Computed values

Within HISS, a Si dangling bond (backed by three Si, a centre of the Pb family) with added OH near the interface of Si0.75Ge0.25(110)/SiO2 interface with Si0.75Ge0.25 pseudomorphically strained to Si (d_int = 0.8 Å (in Si0.75Ge0.25, from interface #2)) (remark: one site in one model; the site was built around H, so may be tight; a lower structure may be missing; not checked against measurements) is found to have a dissociation energy into the defect plus a free OH radical (positive if bound), charge 0 conserved of 4.39 eV, a ΔEb (positive if bound) relative to a free OH radical for EF = E_VBM(Si0.75Ge0.25) of 4.38 eV, an Eb relative to an isolated OH radical (positive if bound), EF at midgap of Si0.75Ge0.25 of 4.39 eV and a binding energy (bound if positive) w.r.t. the free OH radical, n-type limit with EF at the CBM of Si0.75Ge0.25 of 4.39 eV.
Within HISS, a regular Si-Si bond with added OH near the interface of nitrided SiO2 on Si(001) (Si side of interface 1, d = 1.2 Å) (remark: one site in one model; a lower structure may be missing; not checked against measurements) is found to have a binding energy of OH (positive for bound) referenced to the free OH radical, EF at the valence-band maximum of Si of 4.22 eV, an OH binding energy vs. the free radical, positive when bound, EF at Si mid-gap of 3.51 eV and an Eb relative to an isolated OH radical (positive if bound), EF at the conduction-band minimum of Si of 2.81 eV.
a Ge dangling bond (backed by two Si and one Ge) with added OH near the interface of SiO2 on relaxed Si0.5Ge0.5(001) (d_int = 0.9 Å (in Si0.5Ge0.5, from interface #1)) was studied in HISS (remark: one site in one model; the site was built around H, so may be tight; a lower structure may be missing; the passivant also bonds to other atoms; its rebonding leaves an atom further out short of a bond; not checked against measurements), where its dissociation energy into the defect plus a free OH radical (positive if bound), charge +1 conserved equals 3.88 eV.
the Si_2O≡Si• dangling bond with added OH, near the Al2O3/Si(001) interface (0.6 Å deep in Si, interface 1, top Al2O3/Si(001) interface) was studied in r2SCAN meta-GGA (remark: one site in one model; the site was built around H, so may be tight; a lower structure may be missing; not checked against measurements), where its dissociation energy into the defect plus a free OH radical (positive if bound), charge 0 conserved equals 5.00 eV, its binding energy of OH (positive for bound) referenced to the free OH radical, EF at the valence-band maximum of Si equals 4.67 eV, its OH binding energy vs. the free radical, positive when bound, EF at Si mid-gap equals 5.00 eV and its Eb relative to an isolated OH radical (positive if bound), EF at the conduction-band minimum of Si equals 4.91 eV.